NiCoTi₄ (F-43m) by r2SCAN → shear modulus 47 GPa, Young's modulus 128 GPa
GeVO₄ (Cmmm) by r²SCAN+U, with HSE06's ε∞ → highest vibration at Γ, with the longitudinal shift 858 cm⁻¹
CrV₈Hf₃ (P3m1) by r²SCAN+DMFT at 600 K with a fixed double counting, paramagnetic → paramagnet's gap by DMFT 0.0 eV, mass enhancement by DMFT 1.30, instantaneous local moment by DMFT 2.62 μB, lasting local moment by DMFT 1.34 μB
MgSe (I-43d) by r2SCAN → density 3.38 g/cm³, energy above competing phases 132 meV/atom, cohesive energy 3.46 eV/atom; vs measured: MgSe (cubic): density = 4.2 g/cm³; MgSe (phase not stated): cohesive energy = 662 kJ/mol (heats of formation)
Ga₅Cr₃Sr (Pnma) by r2SCAN → energy of formation -0.16 eV/atom
TeSO (P-1) by r²SCAN+rVV10 → volume 22.5 Å³/atom
Cr₃NiO₆ (Ia-3) by r²SCAN+U → volume 9.8 Å³/atom
SnInNaO₄ (Pnma) by HSE06 → volume 12.4 Å³/atom
GaInCu₂S₄ (I-4), light: 638, lifetime: 1, gap: HSE06, bands: semilocal by a photovoltaic cell's simulation (drift-diffusion, with HSE06's gap and AMSET on r²SCAN's bands) → cell efficiency under the laser at 638 nm 51.5 %, open-circuit voltage under the laser at 638 nm 1.24 V, short-circuit current per watt under the laser at 638 nm 494 mA/W, fill factor under the laser at 638 nm 84 %
Fe₃AcSrO₇ (P2₁) by r2SCAN → bulk modulus 94 GPa
RuSi2O7 (P21/m) by r²SCAN+rVV10 → volume 13.4 Å³/atom
FeTh₂C₂ (I4/mmm), double counting: fixed, bands: pbesol, kelvin: 600 by PBEsol+DMFT at 600 K with a fixed double counting → magnetic ions' share of the states at the poorer edge of the gap by DMFT, taken as 0 if there is no gap or a wide band sets it 0.00 %
MnDySi (Cmcm) by r2SCAN → volume 20.2 Å³/atom
BaIr2Al2 (I4/mmm) by r2SCAN → bulk modulus 108 GPa
Co₂Te₃ (R-3) by r²SCAN+rVV10 → density 8.02 g/cm³, energy above competing phases 29 meV/atom, cohesive energy 3.64 eV/atom, states at Fermi level 0.26 per eV per atom
Pt₉Li₄H₂₇ (P-3m1) by r2SCAN → net moment 0.00 μB/atom